Simulation summary

## Fe7Pt3Ni2 (P2/m, no. 10)
DFT (PBEsol) results
near-Fermi-level density of states (DOS, window half-width ≈ 0.4 eV): 0.967 states/eV per atom
spin polarisation in the vicinity of the Fermi level: -32.27 %
maximum local spin moment: 2.721 Bohr magnetons

## La8CuSn2 (P-1, no. 2), Pb substituting for Sn, 1 in 6
BEEF-vdW results
near-Fermi-level density of states (DOS, window half-width ≈ 0.4 eV): 1.272 states/eV per atom

## Sc3Zr3MnAs2 (P31m, no. 157), neutral Mn on the Sc site, 27-atom cell
DFT (PBEsol) results
near-Fermi-level density of states (DOS, window half-width ≈ 0.4 eV): 1.045 states/eV per atom
spin polarisation in the vicinity of the Fermi level: -1.48 %
net spin magnetic moment per cell: 3.551 Bohr magnetons
maximum local spin moment: 3.480 Bohr magnetons

## Cu12Ga3Ge (Fmm2, no. 42)
DFT (r2SCAN) results
near-Fermi-level density of states (DOS, window half-width ≈ 0.4 eV): 0.288 states/eV per atom

## NbMoSe2Te2 (P-6m2, no. 187), Fe substituting for Nb, 1 in 4
DFT (r2SCAN) results
remark: doubtful: a missing or small moment may come from starting with too little spin, or none
near-Fermi-level density of states (DOS, window half-width ≈ 0.4 eV): 0.407 states/eV per atom

## Rh3PtTe8 (C2/m, no. 12), neutral Rh vacancy (site 1 of 2), 36-atom cell
DFT (r2SCAN) results
near-Fermi-level density of states (DOS, window half-width ≈ 0.4 eV): 0.423 states/eV per atom

## Zr2Ti4TaMoGe4 (I4mm, no. 107)
optB88-vdW results
near-Fermi-level density of states (DOS, window half-width ≈ 0.4 eV): 0.750 states/eV per atom

## Fe2NiAs (I4/mmm)
DFT (PBEsol) results
near-Fermi-level density of states (DOS, window half-width ≈ 0.4 eV): 0.874 states/eV per atom
spin polarisation in the vicinity of the Fermi level: -38.65 %
maximum local spin moment: 2.365 Bohr magnetons

## BaZn3Ga (I4mm), neutral Zn interstitial, 25-atom cell
r2SCAN+SOC results
near-Fermi-level density of states (DOS, window half-width ≈ 0.4 eV): 0.401 states/eV per atom

## Fe2Co (P-6m2, no. 187)
DFT (PBEsol) results
near-Fermi-level density of states (DOS, window half-width ≈ 0.4 eV): 1.589 states/eV per atom

## ZrTi2N (Cmmm, no. 65)
r2SCAN+rVV10 results
near-Fermi-level density of states (DOS, window half-width ≈ 0.4 eV): 0.547 states/eV per atom

## Rh7In (Fm-3m, no. 225)
BLYP results
near-Fermi-level density of states (DOS, window half-width ≈ 0.4 eV): 1.111 states/eV per atom

## Y8Ge3PS4 (R-3m, no. 166), neutral interstitial Y, 32-atom cell
r2SCAN+SOC results
near-Fermi-level density of states (DOS, window half-width ≈ 0.4 eV): 0.236 states/eV per atom

## ordered TiTa0.5Nb0.5Al5Hg (Pmm2, no. 25), far pair
DFT (PBEsol) results
near-Fermi-level density of states (DOS, window half-width ≈ 0.4 eV): 0.494 states/eV per atom
defect–defect interaction energy (negative if attractive): -0.753 eV

## ScRuGa (P-62m), neutral Ru-on-Ga antisite (next to 3 Ru and 6 Sc), 27-atom cell
DFT-LDA results
near-Fermi-level density of states (DOS, window half-width ≈ 0.4 eV): 0.627 states/eV per atom

## TaRh2Zn (I4/mmm, no. 139), Pt substituting for Rh, 1 in 16
hybrid DFT (HSE06) results
near-Fermi-level density of states (DOS, window half-width ≈ 0.4 eV): 0.261 states/eV per atom